Computed values

Calculations on Bi on Si's site next to interstitial Cl in diamond cubic Si (space group Fd-3m) (net spin 1 μB at charge +1 and 0 μB at charge 0) with DD-r²SCAN (remark: it has rearranged away from the named sites; one charge is never the lowest (negative U); the pair isn't bound at some charges; such barriers missed their lab check, and real ones can be far lower) yield a Marcus electron-capture barrier, q = +1 of 0.64 eV.
Calculations on Sc on Al's site in α-Al2O3 (space group R-3c) (net spin 0 μB at charge 0 and 1 μB at charge -1) with HISS (remark: the carrier changes its orbital on the way; such barriers missed their lab check, and real ones can be far lower) yield a Marcus electron-capture barrier, q = 0 of 0.00 eV.
With r2SCAN, we obtain for the (W_In–O_i) defect complex in IGZO (InGaZnO4) (space group P2/m, No. 10) (with its cations ordered, on the In site with 6 O neighbours at a mean 2.19 Å, net spin 0 μB at charge +3 and 1 μB at charge +2, in a metastable form at charge +2) (remark: one charge is never the lowest (negative U); from an extrapolated curve; such barriers missed their lab check, and real ones can be far lower) a Marcus electron-capture barrier, q = +3 of 0.05 eV and a ΔEb for h⁺ capture (Marcus), initial charge state +2 of 0.09 eV.
With HISS, we obtain for the (Cd_Ga–V_Ga) defect complex in hexagonal gallium nitride (net spin 2 μB at charge 0 and 3 μB at charge -1, in a metastable form at charge 0) (remark: the same atoms are lower as another defect; may be a broken-symmetry spin state; the spin is unsure; the carrier's state changes on the way, so the curve is extrapolated; the carrier changes its orbital on the way; such barriers missed their lab check, and real ones can be far lower) a Marcus electron-capture barrier, q = 0 of 1.23 eV.
With DD-r²SCAN, we obtain for the (N_As–V_As) defect complex in zinc blende gallium arsenide (net spin 1 μB at charge 0 and 0 μB at charge -1, in a metastable form at charge 0) (remark: one charge is never the lowest (negative U); one vibration describes it poorly; from an extrapolated curve; such barriers missed their lab check, and real ones can be far lower) a Marcus electron-capture barrier, q = 0 of 0.00 eV, a classical hole-capture energy barrier from the crossing of the configuration-coordinate curves, initial charge -1 of 0.05 eV and a ΔEb for h⁺ capture (Marcus), initial charge state -1 of 0.01 eV.
With HSE06, we obtain for B on Si's site next to Si on N's site in β-Si3N4 (space group P63/m) (on the N site with 3 Si neighbours at a mean 1.73 Å, net spin 0 μB at charge 0 and 1 μB at charge -1) (remark: the same atoms are lower as another defect; one charge is never the lowest (negative U); other motions may carry the capture; such barriers missed their lab check, and real ones can be far lower) a ΔEb for h⁺ capture (Marcus), initial charge state -1 of 1.75 eV.
Calculations on interstitial N in bixbyite In2O3 (space group Ia-3) (net spin 2 μB at charge +1 and 1 μB at charge 0) with r2SCAN (remark: the host also self-traps holes; from an extrapolated curve; such barriers missed their lab check, and real ones can be far lower) yield a ΔEb for h⁺ capture (Marcus), initial charge state 0 of 0.06 eV.
With DD-r²SCAN, we obtain for C on O's site next to Sn on Hf's site in monoclinic HfO2 (space group P21/c) (on the O site with 3 Hf neighbours at a mean 2.08 Å, net spin 0 μB at charge +2 and 1 μB at charge +1, in a metastable form at charge +1) (remark: it has rearranged away from the named sites; one charge is never the lowest (negative U); such barriers missed their lab check, and real ones can be far lower) a Marcus electron-capture barrier, q = +2 of 0.02 eV.
Calculations on Br_O in β-gallium oxide (space group C2/m, No. 12) (on the O site with 3 Ga neighbours at a mean 1.91 Å, net spin 1 μB at charge +2 and 0 μB at charge +1) with DD-r²SCAN (remark: one charge is never the lowest (negative U); from an extrapolated curve; such barriers missed their lab check, and real ones can be far lower) yield a Marcus electron-capture barrier, q = +2 of 1.98 eV.
With HISS, we obtain for the (V_C–H_i) defect complex in carbon (C) (space group Fd-3m, No. 227) (net spin 0 μB at charge +1 and 1 μB at charge 0) (remark: may be a broken-symmetry spin state; such barriers missed their lab check, and real ones can be far lower) a ΔEb for h⁺ capture (Marcus), initial charge state 0 of 0.14 eV.
With DD-r²SCAN, we obtain for the (Zn_Al–V_Al) defect complex in wurtzite aluminum nitride (space group P63mc, No. 186) (net spin 3 μB at charge -1 and 2 μB at charge -2) (remark: the spin is unsure; the pair isn't bound at some charges; the carrier moves to other atoms on the way, and a lower barrier may exist; such barriers missed their lab check, and real ones can be far lower) a ΔEb for h⁺ capture (Marcus), initial charge state -2 of 1.49 eV.
With r2SCAN, we obtain for Mn on B's site in BN (space group F-43m) (net spin 1 μB at charge +1 and 2 μB at charge 0, in a metastable form at charge 0) (remark: a lower electronic state was found; such barriers missed their lab check, and real ones can be far lower) a Marcus electron-capture barrier, q = +1 of 2.07 eV, a classical hole-capture energy barrier from the crossing of the configuration-coordinate curves, initial charge 0 of 0.87 eV and a ΔEb for h⁺ capture (Marcus), initial charge state 0 of 0.81 eV.
Calculations on P on Si's site next to a vacancy of Si in 4H-SiC (space group P63mc) (on the hexagonal site of Si and the quasi-cubic site of Si, net spin 3 μB at charge 0 and 2 μB at charge -1, in a metastable form at charge 0) with HISS (remark: the carrier moves to other atoms on the way, and a lower barrier may exist; such barriers missed their lab check, and real ones can be far lower) yield a Marcus electron-capture barrier, q = 0 of 0.98 eV.
With HSE06, we obtain for C_O in monoclinic zirconia (space group P21/c, No. 14) (on the O site with 3 Zr neighbours at a mean 2.09 Å, net spin 0 μB at charge +4 and 1 μB at charge +3) (remark: it has rearranged away from the named sites; such barriers missed their lab check, and real ones can be far lower) a Marcus electron-capture barrier, q = +4 of 0.41 eV.
Calculations on interstitial O in MgO (space group Fm-3m) (net spin 1 μB at charge +1 and 0 μB at charge 0) with HISS (remark: the carrier changes its orbital on the way; such barriers missed their lab check, and real ones can be far lower) yield a ΔEb for h⁺ capture (Marcus), initial charge state 0 of 0.06 eV.